{"formula": "orthorhombic (Pca2_1) Hf₀.₅Zr₀.₅O₂(111) ferroelectric capacitor with Ru(0001) electrodes at zero bias", "case": "6 cation planes thick, ordered alloy, hcp Ru strained to fit the film, abrupt single-domain model, polarization counted from cubic fluorite, polarized from bottom to top, with one added O atom just under cation plane 2 from the bottom (by its place in the cubic fluorite), one per 45 Å², neutral cell", "xc": "PBEsol on r²SCAN+rVV10 geometries", "remark": "not checked against measurements; the defect is spread over several sites", "formation energy of the added O (relative to O2 at 0 K, uncorrected) [eV]": -1.81}